DFT results

With HISS, we obtain for oxygen vacancy with incorporated hydrogen near the interface between amorphous Al2O3 and the amorphous SiO2 beneath it (depth in a-Al2O3 = 2.1 Å, relative to interface 1) (remark: one site in one model; an unsure charge correction; a lower structure may be missing; not checked against measurements) a passivation reaction energy at the midgap Fermi level of amorphous Al2O3, chemical potential set by H2 molecules (negative if exothermic) of 0.31 eV.